[HSE06] O vacancy decorated with 2 F atoms in the interfacial region of Si₄O₅N₂ on Si(001), 0.6 Å from interface 2 on the Si side (remark: one site in one model; one charge is only metastable; this method missed its lab check): ε(+1/0) − E_VBM, Si = -0.39 eV
[TASK] near-interfacial V_O (H added) in SiO₂/Si(001), 0.5 Å into the a-SiO₂ from interface 1 (remark: one site in one model; one charge is only metastable; the passivant doesn't stay bonded at the defect; its rebonding leaves an atom further out short of a bond; the same calculation in HSE06 missed its lab check): ε(+3/+2) − E_VBM, Si = -0.38 eV, ε(+3/+1) − E_VBM, Si = -1.98 eV, ε(+2/+1) − E_VBM, Si = -3.58 eV
[TASK] near-interface Si vacancy in HfO₂/Si(001), 0.3 Å into the Si from interface 2, the lower (001) face of Si against HfO2, at a site bonded to 2 O + 2 Si (remark: one site in one model; includes a wider rearrangement of the stack; the same calculation in HSE06 missed its lab check): ε(+2/0) − E_VBM, Si = 0.10 eV
[HISS] Si-site vacancy close to the interface of a Hf₀.₅Zr₀.₅O₂/SiO₂ bilayer on Si(001), site coordinated to 4 Si in the Si layer, 7.2 Å below its upper (001) interface with SiO₂ (interface 1) (remark: one site in one model; a nearby site is lower; a lower state of another sort isn't counted; the same calculation in HSE06 missed its lab check): ε(+1/0) − E_VBM, Si = 0.56 eV